Simulation summary

formula	space group	case	theory	remark	result
NbMoRuC	P-6m2	-	PET-MAD-S 1.6 (machine-learned potential)	-	GH 103.5 GPa; VRH Young's modulus 274.0 GPa; C11 430.1 GPa; C12 135.1 GPa; C13 183.9 GPa; C33 483.6 GPa
Ca2Sn2SeS3	I4/mmm	-	r²SCAN	-	cell volume per atom 25 Å³/atom
indium niobate (InNbO₄)	P2/c	-	MS2	-	ΔHf -2.4 eV atom⁻¹
Ba₂Ag₃Al₄Sn	C222	point defect In(Al) (site 3 of 3), site fraction 1/12	LDA	-	mean density of states in a window of roughly ±0.4 eV centred on EF 0.530 states/eV per atom
BeCdSe₂(010) surface	Pmc2₁	thickness t = 20.9 Å	GGA-PBEsol	-	EA 3.8 eV
SrCa5Zn6	Cmmm	(010) surface, 7.8 Å film	GGA-PBEsol	-	work function φ 3.2 eV
CrPd2Au	P4/mmm	neutral Cr vacancy, 32-atom cell	GGA-PBEsol	-	mean density of states in a window of roughly ±0.4 eV centred on EF 1.000 states/eV per atom; spin polarisation near the Fermi level 61.91 %; total spin moment per cell 21.53 μ_B; highest spin magnetic moment among all atomic sites 3.221 μ_B
Sr₂Ag(001) surface	Pnma	thickness t = 11.1 Å	r²SCAN+SOC	-	work function φ 2.5 eV
PtCu₆Zn	P4/mmm	point defect Sn(Zn), site fraction 1/4	GGA-PBEsol	-	mean density of states in a window of roughly ±0.4 eV centred on EF 0.299 states/eV per atom
KLi₆IrO₆	R3̄m	point defect Oᵢ⁰, 28-atom supercell, referenced to the pure elements	OFR2	doubtful: it includes the strain energy of another functional's geometry	formation energy E_f 0.7 eV
Sc₄Zr₅	I4/mmm	-	r²SCAN+SOC	-	mean density of states in a window of roughly ±0.4 eV centred on EF 1.334 states/eV per atom
Ba₃AuGa	Fmmm	point defect Vac(Ba)⁰ (4-fold site), 30-atom supercell, referenced to the pure elements	r²SCAN	-	formation energy E_f 1.1 eV
BaMgPt₂Zn	I4̄m2	point defect Vac(Mg)⁰, 25-atom host supercell	HSEsol	-	mean density of states in a window of roughly ±0.4 eV centred on EF 0.265 states/eV per atom
MgLa2YCo	P4/mmm	neutral Y vacancy, 30-atom cell, from the pure elements	SevenNet-l3i5 (machine-learned potential)	-	formation energy E_f 1.4 eV
UCu₂Ge₂(100) surface	I4/mmm	thickness t = 4.0 Å	PBEsol+SOC	-	work function φ 4.3 eV
CrAu6In	P4/mmm	-	LDA	not the ground state	mean density of states in a window of roughly ±0.4 eV centred on EF 0.457 states/eV per atom; spin polarisation near the Fermi level 7.65 %; highest spin magnetic moment among all atomic sites 3.595 μ_B